Calculated properties

YScO3 (R3c) by the RPA on formation and cohesion (on r2SCAN's orbitals) => random-phase-approximation (RPA) formation energy -3.86 eV per atom, cohesive energy E_coh from ACFDT-RPA 6.98 eV per atom
fluorite-type strontium dichloride (Fm-3m, no. 225) by the RPA on formation and cohesion (on r2SCAN's orbitals) => random-phase-approximation (RPA) formation energy -2.85 eV per atom, cohesive energy E_coh from ACFDT-RPA 4.14 eV per atom; vs observed: formation enthalpy -828.4 kJ/mol (298 K), cohesive energy 302.7 kcal/mol (298 K)
hexagonal LaNiSi (P-6m2, no. 187) by the RPA on formation and cohesion (on r2SCAN's orbitals) => random-phase-approximation (RPA) formation energy -0.65 eV per atom
cubic Sr3SnSe4 (Pm-3m, no. 221) by the RPA on formation and cohesion (on r2SCAN's orbitals) (remark: from white Sn) => random-phase-approximation (RPA) formation energy -1.88 eV per atom